At the MVS level, germanium incorporated on the antimony sublattice (site 1 of 2) in MnCoSb [No. 225] (sublattice concentration 1/8) shows a mean density of states in a window of roughly ±0.4 eV centred on E_F of 0.439 states/eV per atom, a spin polarisation of the electronic states near the Fermi level of 16.12 %, a total spin moment per cell of 31.57 μB and a maximum spin magnetic moment on a single atom of 3.797 μB. According to CAM-B3LYP, Rb3K3Cd6As5P [No. 157] (remark: doubtful: it includes the strain energy of another functional's geometry) has an alloy formation enthalpy from the P-3m1 parent compounds RbKCd2P2 and RbKCd2As2 of 0.900 meV atom⁻¹.